Computed values

| formula | symmetry | case | functional | mean atomic volume [Å³/atom] |
|---|---|---|---|---|
| Zn4SSe2Te | P3m1 | +1.6% biaxial strain in the (0001) plane | DFT-r2SCAN | 23.9 |